Task: estimate the r2SCAN result for Mo (bcc) sigma-5 (210)[001] symmetric tilt boundary containing Ga (substituting for Mo 0.3 Å from the boundary plane, one solute atom per 0.89 nm²) (remark: this method missed its lab check).
Answer: energy of the segregated solute minus that of the solute on a substitutional site in bulk Mo -0.69 eV